Simulation summary

Ca4Ba2Se5S (C2) was studied in evGW@r²SCAN, where its calculated band gap equals 4.0 eV.
ordered HgS0.8Te0.2 (I-4m2) (in the unit cell of Cd5S4Te) was studied in HSE, where its calculated band gap equals 0.0 eV.